First-principles data

| compound | method | distance to the nearest H atom (at the easiest hop's saddle) [Å] | height above the clean surface's outermost atom (at the easiest hop's saddle) [Å] | Bader charge (at the easiest hop's saddle) [e] | magnitude of its Hirshfeld spin moment (at the easiest hop's saddle) [μB] |
|---|---|---|---|---|---|
| isolated Co adatom on H-covered Ru(0001) (1 ML H, fcc sites) | r2SCAN+rVV10 | 1.64 | 0.98 | 0.50 | 2.08 |